DFT results

1. the gas-phase oxidative addition TaHCp2 + N2H4 → TaH(NH2)2Cp2: PBE0-D3(BJ)//ωB97X-D3(BJ) (remark: the same calculation in ωB97M-V missed its lab check on activation energies; strong spin-orbit coupling is left out) relative enthalpy of the triplet transition state for step 1 of 2 at 298 K (separated reactants = 0) 83.7 kJ/mol
2. gas-phase ligand exchange Rh(EtCp)(chd) + AlCl3 → Rh(chd)Cl + Al(EtCp)Cl2, chd: 1,3-cyclohexadiene: ωB97M-V//ωB97X-D3(BJ) (remark: not checked against measurements) singlet TS enthalpy at 298 K with respect to the isolated reactants (step 1 of 2) -19.3 kJ/mol